| Crystal | Case | Method | Remark | Result |
|---|---|---|---|---|
| amorphous SiO2 with 4.1 OH per nm² | reaction O-H* + O-Ga(OH)2* → (O)2Ga(OH)* + H2O (condensation; following O-H* + GaMe3 → O-GaMe2* + CH4 and then O-GaMe2* + H2O → O-GaMe(OH)* + CH4 and then O-GaMe(OH)* + H2O → O-Ga(OH)2* + CH4; the grafted Ga is bonded to one O and one OH of the surface), 1.45 nm² cell | r²SCAN+rVV10 | one patch of a glass that a learned potential made; charges from the smooth valence density | Bader partial charge q of the H reaction center in the transition state 0.65 e; Bader partial charge q of the Ga reaction center in the transition state 1.94 e |
| clean InP(110) | etch step *PH2 + *PH → *P + PH3(g) (PH3 forming from PH2 and a neighbouring PH; once the site has reacted with 3 HBr), surface area of 1.47 nm² per cell | r²SCAN+rVV10 | the reference surface relaxed to a lower form; the saddle covers only a later part of the step | q_Bader(H, reacting atom) at the TS 0.08 e |
| hydroxylated ZnO (wurtzite) (0001), 5.6 bridging OH/nm^2 | reaction O-H* + Ti(OiPr)4 → O-Ti(OiPr)3* + iPrOH (first ligand exchange), A = 1.08 nm² per surface cell | r²SCAN+rVV10 | crowded by its periodic images; the polar slab has an unscreened field | Bader charge of reacting H (TS) 0.61 e; Bader charge of reacting Ti (TS) 2.34 e |